- BaAgSi [P63/mmc]: DFT (PBEsol) ΔHf -0.32 eV per atom
- NaInI4 (sodium tetraiodoindate) [No. 82]: DFT-LDA (remark: doubtful: it relaxed to a cell whose proportions differ from the given one's by over 8%) ΔHf -1.05 eV per atom